First-principles data

crystal  case  functional  result
gaseous PMe⁻  doublet, anion of: methylphosphorus  ωB97X-D3(BJ)  P Hirshfeld charge -0.73 e; Hirshfeld charge on the CH₃ ligand -0.27 e; integrated spin density on the P atom (Hirshfeld partitioning) 0.91; Hirshfeld spin on the Me ligand 0.10
reaction Mo(cyclo[CCHCHCHCH])(Cp)* → Mo(Cp)* + cyclo[CCHCHCHCH]* on Mo(110)  -  RPBE//rev-vdW-DF2  forward activation barrier from the adsorbed reactant 0.70 eV